Simulation summary

| compound | space group | case | functional | remark | result | experiment |
|---|---|---|---|---|---|---|
| CuCdGe₂As₄ | I-4 | -2.4% isotropic strain within the (001) plane | MS1 | doubtful: the average over energy may be far from the value at the Fermi level itself, and can even change the other way | density of states within about 0.2 eV of the Fermi energy 0.415 states/eV per atom | - |
| Cs₄Ag₂AsSb | Amm2 | - | mTASK | doubtful | average electron effective mass 0.59 m_0 | - |
| Ca-Ti-Ir-Al compound CaTiIrAl | F-43m | - | DFT (PBEsol) | without LO-TO splitting | maximum zone-center phonon frequency (no LO-TO splitting) 326 cm-1 | - |
| Ag-Al compound AgAl₅ | P-3m1 | - | PET-OMat-S (machine-learned potential) | - | incompressibility 76 GPa | - |
| wurtzite-stannite Cu₂HgGeS₄ | Pmn2₁ | +1.5% isotropic strain within the (010) plane | HSE06 hybrid DFT | - | first-shell Ge bond distance (max.) 2.249 angstrom; ε_⊥ (normal to the (010) plane) -1.288 % | - |
| TaAsTe | Immm | - | HSE06 hybrid DFT | - | atomic volume 20.8 Å³ per atom | - |
| Ru2Al3 | I4/mmm | -1.5% uniaxial strain along [100] | r2SCAN meta-GGA | - | elastic strain energy 2.969 meV/atom; σ (uniaxial, tension positive) -4.643 GPa | - |
| UBC | Cmcm | +2.4% isotropic strain within the (001) plane | r2SCAN meta-GGA | without LO-TO splitting | maximum zone-center phonon frequency (no LO-TO splitting) 907 cm-1 | - |
| Ti₃Ir₂NiGa₂Si | Amm2 | - | r2SCAN meta-GGA | - | ΔE_f -0.83 eV per atom | - |
| C₂₀H₂₄N₄O₁₀ | P-1 | - | rVV10 | doubtful: the cell isn't fully relaxed | harmonic mean of the directional hole effective masses 4.132 m_0 | - |
| titanium cobalt tin antimonide Ti₈Co₄SnSb₃ | Cm | - | DFT (PBEsol) | - | ΔE_f -0.41 eV per atom | - |
| Sn5CdSe6 | C2/m | - | MACE-MPA-0 (machine-learned potential) | - | Hill-averaged shear modulus G_H 18.20 GPa; E_VRH 48.37 GPa; Hill-averaged Poisson ratio 0.329; polycrystalline longitudinal sound velocity 3.437 km/s; isotropic aggregate V_S 1.735 km/s; Θ_D (elastic) 193.0 K | - |
| Ni-Ir compound Ni₅Ir | P4/mmm | - | r2SCAN meta-GGA | - | total magnetic moment per atom 0.70 Bohr magnetons per atom | - |
| Co | P4₁32 | -4.5% biaxial strain in (110), no Poisson relaxation | DFT (PBEsol) | - | mean NN distance 2.249 angstrom; minimum first-shell distance around Co 2.168 angstrom; first-shell Co bond distance (max.) 2.548 angstrom | - |
| Pb₂SnSiSb₄ | I-4 | under 3 GPa | DFT (PBEsol) | - | atomic volume 26.1 Å³ per atom | - |
| Rh-Co-Pt compound RhCo₆Pt | P-6m2 | - | DFT (PBEsol) | - | isotropic aggregate V_S 3.022 km/s; Θ_D (elastic) 445.5 K | - |
| Y4Hf3Zr3O18 | Cm | - | r2SCAN meta-GGA | doubtful | average electron effective mass 0.98 m_0 | - |
| BaNiSe2O8 | R-3 | - | LAK | - | atomic volume 13.8 Å³ per atom | - |
| TiRh | P4/mmm | -2% biaxial strain in the (001) plane | r²SCAN-L | doubtful | elastic strain energy 8.934 meV/atom | - |
| NbSe2 | P63mc | -0.5% uniaxial strain along [11-20] | r²SCAN+D3(BJ) | - | a-axis lattice constant 3.461 angstrom; lattice parameter c 25.25 angstrom; ρ_calc 6.383 g/cm^3; mean NN distance 2.593 angstrom; minimum first-shell distance around Nb 2.589 angstrom; first-shell Nb bond distance (max.) 2.603 angstrom | unstrained NbSe2 (P63/mmc): density 6.3 g/cm³ |
| gallium bromide GaBr₂ | P-3m1 | - | DFT-LDA | - | incompressibility 28 GPa | - |
| scandium zinc aluminum oxide ScZn₃AlO₆ | R3m | -2.25% isotropic strain within the (11-20) plane | HSE06 hybrid DFT | - | lattice parameter c 40.30 angstrom; ρ_calc 4.981 g/cm^3; mean NN distance 1.925 angstrom; minimum first-shell distance around O 1.852 angstrom; first-shell O bond distance (max.) 2.135 angstrom; ε_⊥ (normal to the (11-20) plane) 2.316 % | - |
| vanadium sulfide V₅S₄ | I4/m | uniaxial [001] strain of +1% | DFT (PBEsol) | - | density of states within about 0.2 eV of the Fermi energy 0.637 states/eV per atom; elastic strain energy 0.972 meV/atom; σ (uniaxial, tension positive) 2.373 GPa | - |
| titanium sulfide TiS₅ | Cmcm | - | r²SCAN+D3(BJ) | - | reflectivity R(λ = 589 nm) 35.91 %; 589 nm refractive index 3.175; extinction coefficient k at 589 nm 1.544; 193 nm refractive index 1.468; extinction coefficient k at 193 nm 1.586 | - |
| sodium lithium scandium sulfide NaLiSc₂S₄ | P3m1 | -4.5% isotropic strain within the (0001) plane | HSE06 hybrid DFT | - | calculated smallest direct gap 3.129 eV; harmonic mean of the directional hole effective masses 0.468 m_0; elastic strain energy 40.82 meV/atom; average in-plane normal stress (+ tensile, − compressive) -7.995 GPa | - |
| RuAl2 | Fm-3m | on the lattice of PtAl2 | MACE-MPA-0 (machine-learned potential) | - | incompressibility 108 GPa | - |
| Ge2N2O | Imm2 | -1% biaxial strain in the (100) plane | MACE-MPA-0 (machine-learned potential) | - | elastic strain energy 1.509 meV/atom; average in-plane normal stress (+ tensile, − compressive) -1.755 GPa | - |
| HfTi4N5 | I4/mmm | +2.25% uniaxial strain along [110], other dimensions held | r2SCAN meta-GGA | - | mean NN distance 2.098 angstrom; minimum first-shell distance around Ti 2.059 angstrom; first-shell Ti bond distance (max.) 2.282 angstrom | - |
| Mn-Ir-Al compound MnIr₃Al₂ | P-3m1 | - | r2SCAN meta-GGA | - | density of states within about 0.2 eV of the Fermi energy 0.325 states/eV per atom; spin polarization near the Fermi level 62.83 %; maximum atom-resolved spin moment 3.684 μB | - |
| scandium bismuth oxide ScBiO₃ | Cc | uniaxial [001] strain of -0.75% | DFT (PBEsol) | - | average electron effective mass 0.50 m_0 | - |
| Fe2P2N3Br3 | P1 | - | TPSSh | doubtful | calculated bandgap energy 1.35 eV | - |
| Mn-Ru-Sn compound MnRu₅Sn₆ | C2/m | - | HSE06 hybrid DFT | - | atomic volume 19.6 Å³ per atom | - |